DFT results

LiSrLaO3 (Pnma) | r²SCAN shifted to the HSE06 gap | long-wavelength refractive index: 1.94 | high-frequency relative permittivity: 3.77 | RI at 589 nm: 1.98 | long-wavelength birefringence: 0.024 | birefringence at 589 nm: 0.025 | Abbe value: 39
FrSnBr3 (Pm-3m, #221) | r²SCAN+rVV10 shifted to the HSE06 gap | long-wavelength refractive index: 2.55 | high-frequency relative permittivity: 6.52 | RI at 589 nm: 2.71 | direct-transition absorption onset at α = 1 × 10⁴ cm⁻¹: 0.76 eV | calculated absorption onset relative to the band gap: 0.04 eV | direct-transition absorption onset at α = 10 × 10⁴ cm⁻¹: 1.88 eV
C2H7NaO4S2 (Pna21, #33) | r²SCAN+rVV10 shifted to the HSE06 gap | long-wavelength refractive index: 1.60 | high-frequency relative permittivity: 2.55 | RI at 589 nm: 1.61 | long-wavelength birefringence: 0.026 | birefringence at 589 nm: 0.028 | Abbe value: 51
CeBiNSe2 (P4/nmm, #129) | r²SCAN shifted to the HSE06 gap + SOC | long-wavelength refractive index: 5.19 | high-frequency relative permittivity: 27.0 | RI at 589 nm: 3.72 | long-wavelength birefringence: 2.243 | birefringence at 589 nm: 0.634 | direct-transition absorption onset at α = 1 × 10⁴ cm⁻¹: 0.44 eV